First-principles data

Formula  Space group  System  Theory  Result
monoclinic CaSnSiS4  P21/m  119Sn Mössbauer spectrum  r²SCAN+rVV10  isomer shift against CaSnO3 or SnO2 (Sn) 3.92 mm/s; quadrupole splitting (Sn) 0.90 mm/s; field gradient Vzz (Sn) -9.95 ×10²¹ V/m²; field gradient's asymmetry (Sn) 0.75
hexagonal magnesium rhodium iridium silicide (Mg4RhIrSi2)  P-6m2  -  r2SCAN  states at Fermi level with spin-orbit coupling 0.19 per eV per atom; cohesive energy with spin-orbit coupling 4.08 eV/atom
monoclinic Li4VTe3O12  P2  -  r2SCAN  mean electron mass 12.00 electron masses
orthorhombic lanthanum tin selenide (La5Sn2Se2)  Cmce  -  r²SCAN+rVV10  resistivity times mean free path along worst axis 68.2 ×10⁻¹⁶ Ω m²